First-principles data

Calculations on RbCuPuS$_{3}$ [Cmcm] with HSE06 yield a theoretical band gap of 1.3 eV. With r2SCAN+rVV10, we obtain for RbK3Ag2Sb2 [Pm] an average Bader charge of Rb of 0.71 e, an average Bader charge of K of 0.75 e, an average Bader charge of Ag of -0.34 e and an average Bader charge of Sb of -1.14 e. With r2SCAN+rVV10, we obtain for CsEuCl3 [Pm-3m] a mean Bader basin volume V$_{Bader}$ of Cs of 42.8 Å^3, a mean Bader basin volume V$_{Bader}$ of Eu of 19.4 Å^3 and a mean Bader basin volume V$_{Bader}$ of Cl of 36.7 Å^3. With r2SCAN, we obtain for Li2CuBrCl2 [Cmc21] a hole effective mass along [001] of 5.3 m₀ and a m$_{h}$* along b of 48 m₀. With r2SCAN, we obtain for strontium aluminosilicate (SrAl$_{2}$Si$_{2}$O$_{8}$) [P$\bar{3}$c1] a distance between the nearest silicon and oxygen atoms of 1.59 Å, a distance between the nearest aluminum and oxygen atoms of 1.70 Å and a distance between the nearest strontium and oxygen atoms of 2.60 Å. Calculations on YMgAlSe4 [Imma] with r2SCAN+rVV10 yield an average Bader charge of Y of 1.96 e, an average Bader charge of Mg of 1.68 e, an average Bader charge of Al of 2.23 e and an average Bader charge of Se of -1.47 e. With r2SCAN, we obtain for Hf2GeP [P63/mmc] a hafnium 5d occupation number per atom of 3.0, a centre of gravity of the occupied Hf 5d states with respect to the Fermi energy of -2.98 eV, a germanium 4s occupation number per atom of 1.3, a centre of gravity of the occupied Ge 4s states with respect to the Fermi energy of -8.61 eV, a germanium 4p occupation number per atom of 3.1 and a centre of gravity of the occupied Ge 4p states with respect to the Fermi energy of -2.32 eV. Calculations on BaCd2SbP [P3m1] with r2SCAN+rVV10 yield a N(E$_{F}$) with SOC of 0.006 per eV per atom. Calculations on Sc$_{2}$CuZn$_{3}$ [Pmm2] with r2SCAN yield a reflectance (λ = 450 nm) of 44 %, a reflectance (λ = 550 nm) of 50 %, a reflectance (λ = 633 nm) of 64 % and a reflectance (λ = 650 nm) of 65 %. Calculations on (NH$_{4}$)$_{2}$ZnF$_{4}$ [P2$_{1}$/c] with r2SCAN+rVV10 shifted to the HSE06 gap yield a refractive index n for 589 nm light polarised normal to (001) of 1.47, an index of refraction for b-polarized light (589 nm) of 1.47 and an a-axis refractive index at 589 nm of 1.48. Calculations on Hf$_{2}$Mo$_{3}$Cr [R$\bar{3}$m] with r2SCAN yield an average Bader charge of Hf of 1.35 e, an average Bader charge of Mo of -0.85 e and an average Bader charge of Cr of -0.14 e. Calculations on Sc$_{5}$As$_{3}$ [Pnma] with r2SCAN yield a Sc 3d PDOS at E$_{F}$ (states/eV/Sc atom) of 1.00, an As 4s PDOS at E$_{F}$ (states/eV/As atom) of 0.005 and an As 4p PDOS at E$_{F}$ (states/eV/As atom) of 0.059. Calculations on Ba$_{2}$Ag$_{4}$Ga$_{3}$Sn [P$\bar{4}$m2] with r2SCAN yield a gallium 4p occupation number per atom of 2.6, a centre of gravity of the occupied Ga 4p states with respect to the Fermi energy of -2.20 eV, a tin 5s occupation number per atom of 1.6, a centre of gravity of the occupied Sn 5s states with respect to the Fermi energy of -7.17 eV, a tin 5p occupation number per atom of 3.1 and a centre of gravity of the occupied Sn 5p states with respect to the Fermi energy of -2.40 eV. With r2SCAN, we obtain for HfPdAu$_{4}$ [C2/m] a Hf 5d PDOS at E$_{F}$ (states/eV/Hf atom) of 0.71, a Pd 4d PDOS at E$_{F}$ (states/eV/Pd atom) of 0.24 and an Au 5d PDOS at E$_{F}$ (states/eV/Au atom) of 0.061. Calculations on CdMn$_{2}$Cl$_{6}$ [P$\bar{3}$1m] with r2SCAN+U+rVV10 shifted to the HSE06 gap yield a n$_{⊥c}$ (λ = 589 nm) of 1.88 and a refractive index n in the crystallographic c direction at λ = 589 nm of 1.82. Calculations on Pd$_{2}$SbTe$_{2}$ [P6$_{3}$/mmc] with r2SCAN+rVV10 yield a hyperbolic bandwidth of 0.00 eV and an average imaginary part of the interband relative permittivity (800–2500 nm) of 51.